Task: estimate the scalar-relativistic r²SCAN result for an isolated neutral Si–P atom pair (lowest state identified, spin-unrestricted SCF) (remark: spin-contaminated, so the true ground state's may differ).
Answer: number of unpaired electrons (n_α − n_β) at r = 0.3 Å 1

Task: estimate the dielectric-dependent range-separated hybrid r²SCAN result for an adatom of H on free-standing monolayer PdS2 (pentagonal).
Answer: q at E_F = E_VBM + E_g/2 0.00 e, highest thermodynamically stable charge state 1 e and most negative stable charge state -1 e

Q: What does optB88-vdW//rev-vdW-DF2 give for Cu(vtms) adsorbed on Al-terminated θ-CuAl2(001) (vtms: vinyltrimethylsilane, SiC5H12) (remark: the same calculation in rev-vdW-DF2 missed its lab check)?
A: The ΔE_f [Cu(s), CH₄(g), SiH₄(g), H₂(g) reference] is 2.16 eV.

Q: What does HSE06 give for Si_S defect in a free-standing 2H-WS₂ monolayer (remark: such values missed their lab check)?
A: The donor level (0/+1) above E_v is -0.19 eV, the donor level (0/+1) below E_c is 2.56 eV, the CTL (+1/0) w.r.t. vacuum is -6.31 eV, the acceptor level (-1/0) above E_v is 0.92 eV, the acceptor level (-1/0) below E_c is 1.44 eV and the CTL (0/-1) w.r.t. vacuum is -5.19 eV.